DFT results

We ran r2SCAN+rVV10 on Al₂₃O₇ (No. 12) and found that its magnetic moment is 0.00 μB/atom.
When CsPt₄Si₄ (No. 87) is calculated with r2SCAN, the formation energy is -0.59 eV/atom.
We ran the study of a defect (r2SCAN, against HSE06's band edges) on H in an interstitial position in Rb₂CuSb (No. 63) and found that its defect's formation energy in mid-gap, under the growth that favours it is 1.26 eV and its formation energy of interstitial H⁺ at the valence-band top is 0.62 eV.
When Na₃LiPt₄As₄S₈ (No. 1) (against: InP) is calculated with G₀W₀@r2SCAN, the calculated band gap by G0W0 is 2.59 eV.
Experiment gives BaAg2SiSe4 (tetragonal, I-42m) a band gap of 1.83 eV. We ran r2SCAN+rVV10 on BaAg2SiSe4 (P3121) and found that its calculated band gap is 1.60 eV.
We ran r2SCAN on Ca₆Ni₁₆Si₇ (No. 160) and found that its bulk modulus is 118 GPa.
When a (1 0 0)-oriented surface of Na₃PtAg₂Sn₃ (No. 62) is calculated with r2SCAN, the surface energy is 0.64 J/m2.
When NaBO2 (R-3c) is calculated with r2SCAN, the magnetic moment is 0.00 μB/atom.
We ran r2SCAN on Cu3PSe3S (Pmn21) and found that its bulk modulus is 75 GPa.
We ran LAK on Ba20Ca20Mg19Si3P38 (Cm) (no spin) and found that its formation energy is -1.15 eV/atom.
When a (1 1 0)-oriented surface of MnGa₂ (No. 2) is calculated with r2SCAN, the surface energy is 0.96 J/m2.
Measurements on TiO2 (rutile, P42/mnm) find a mean surface energy of 2.2 J/m² (surface enthalpy). We ran r2SCAN on the (001) surface of TiO2 (C2/m) and found that its surface energy is 0.44 J/m2.
We ran r2SCAN on the (0001) surface of Ni4Al7Se2 (R-3m) (no spin) and found that its surface energy is 0.74 J/m2.
When La₂Rh (No. 62) is calculated with r2SCAN, the formation energy is -0.61 eV/atom.
We ran r2SCAN+rVV10 on Al16Sb19 (R3) and found that its formation energy is -0.18 eV/atom.
When Ti₂TaO₂N₃ (No. 63) is calculated with DD-r2SCANH with spin-orbit coupling, the excess of the least direct gap over the band gap by DD-r2SCANH is 0.07 eV.